Calculated properties

| compound | case | functional | remark | result |
|---|---|---|---|---|
| amorphous phase of GeSe | reaction Ge-Ge + HCl → Ge-Cl + H-Ge of one molecule with one Ge-Ge bond, transition state, at a typical 2.47 Å Ge–Ge bond, attacked Ge bonded to 2 Se and 2 Ge, leaving Ge to 2 Se and 2 Ge at 91°, 102° and 151° to the bond | r2SCAN+rVV10 | a learned potential made the glass; the highest of 2 saddles; a higher saddle may lie on the way | Bader charge of the attacked Ge 0.59 e; Bader charge of the leaving Ge 0.75 e; Bader charge of the molecule's Cl -0.63 e; Bader charge of the transferred H -0.13 e |
| amorphous phase of GeSe2 | reaction Ge-Se + NH3 → Ge-NH2 + H-Se of one molecule with one Ge-Se bond, TS structure for a 2.4 Å scissile bond chosen as representative, where the attacked germanium has 4 Se ligands and the leaving selenium binds 2 Ge at 101° to the bond | r2SCAN+rVV10 | a learned potential made the glass; the highest of 2 saddles; a higher saddle may lie on the way | Bader charge of the attacked Ge 1.27 e; Bader charge of the leaving Se -0.19 e; Bader charge of the molecule's N -1.32 e; Bader charge of the transferred H -0.02 e |